Within r2SCAN with HSE06 band edges, W on C's site in 3C-SiC (F-43m) (remark: further charges may be stable) is found to have a number of unpaired electrons per defect of charge +2 of 0.00 and a number of unpaired electrons per defect of charge +1 of 1.
Within r2SCAN with HSE06 band edges, Cr on Al's site in Sr5CaAl2O8F2 (Fmm2) is found to have a number of unpaired electrons per defect of charge +3 of 0.00, a number of unpaired electrons per defect of charge +2 of 1, a number of unpaired electrons per defect of charge +1 of 2, a number of unpaired electrons per defect of charge 0 of 3, a number of unpaired electrons per defect of charge -1 of 4 and a number of unpaired electrons per defect of charge -2 of 5.